| crystal | case | functional | remark | result |
|---|---|---|---|---|
| a-SiO<sub>2</sub> slab with 4.1 surface OH per nm² | reaction O-[C3H9Si]* + GaMe3 → O-GaMe2* + [C3H9Si]Me (GaMe3 = trimethylgallium) at a full inhibitor layer of (dimethylamino)trimethylsilane (bound by SiMe3(NMe2) + H* → SiC3H9* + C2H7N; 2.8 per nm²), less one molecule per cell,, supercell area of 1.45 nm² | r2SCAN+rVV10 | not checked against measurements; includes a rearrangement of the surface; one patch of a glass that a learned potential made; the slab has a lower form | reaction energy (from the separated reactants to the adsorbed products) -0.22 eV; reaction energy (from the separated reactants to the separated products) -0.05 eV |
| a-HfO<sub>2</sub> slab with 6.7 surface OH per nm² | reaction O-H* + Y(MeCp)3 → O-Y(MeCp)2* + MeCpH (Y(MeCp)3 = tris(methylcyclopentadienyl)yttrium) at a full inhibitor layer of butanethiol (bound by BuSH + OH* → C4H9S* + H2O; 3.3 per nm²), supercell area of 1.19 nm² | optB88-vdW//r2SCAN+rVV10 | not checked against measurements; a spectator ligand has slipped on or left its metal; a surface atom is drawn up, over an unknown barrier; one patch of a glass that a learned potential made | reaction energy (from the separated reactants to the adsorbed products) 0.28 eV |
| clean W(110) surface | reaction AlMe3 → C3H8Al* + H* (by C-H scission; AlMe3 = trimethylaluminium) at a full inhibitor layer of butanethiol (bound by BuSH → C4H9S* + ½ H2; 6.1 per nm²), supercell area of 1.48 nm² | r2SCAN+rVV10 | not checked against measurements; the inhibitors move aside, over an unknown barrier | reaction energy (from the separated reactants to the adsorbed products) 0.72 eV |
| TiN(111), with a full layer of O in the places of the next N, and H on one O in three | reaction O-H* + Hf(NMe2)4 → O-Hf(NMe2)3* + HNMe2 (Hf(NMe2)4 = tetrakis(dimethylamido)hafnium) at a full inhibitor layer of 3-hexyne (bound by hexyne + H* → C6H11*; 3.1 per nm²), less one molecule per cell,, 1.62 nm² cell | rev-vdW-DF2//r2SCAN+rVV10 | not checked against measurements; other bonds change too | reaction energy (from the separated reactants to the adsorbed products) 0.62 eV; reaction energy (from the separated reactants to the separated products) -0.86 eV |
| clean Cu(111) surface | reaction Rh(acac)3 → C15H20O6Rh* + H* (by C-H scission; Rh(acac)3 = tris(acetylacetonato)rhodium), supercell area of 1.48 nm² | r2SCAN+rVV10 | not checked against measurements | reaction energy (from the separated reactants to the adsorbed products) -1.14 eV |
| a-Al<sub>2</sub>O<sub>3</sub> slab with 7.2 surface OH per nm² | reaction O-H* + SiMe3(NMe2) → O-SiMe3* + HNMe2 (SiMe3(NMe2) = (dimethylamino)trimethylsilane), supercell area of 1.11 nm² | r2SCAN+rVV10 | not checked against measurements; one patch of a glass that a learned potential made; the slab has a lower form | reaction energy (from the separated reactants to the adsorbed products) -1.89 eV; desorption energy of the gaseous product 0.86 eV |
| wurtzite CoO(0001) with 5.7 bridging OH per nm² (a model of cobalt's native oxide) | reaction HfCl4 → HfCl3* + Cl* at a full inhibitor layer of butylphosphonic acid (bound by BuPO3H2 → PC4H10O3* + H*; 2.8 per nm²), less one molecule per cell,, 1.40 nm² cell | HSE06-D3(BJ)//r2SCAN+rVV10 | not checked against measurements; in the adsorbed product the ligand only bridges to the surface | reaction energy (from the separated reactants to the adsorbed products) -2.92 eV |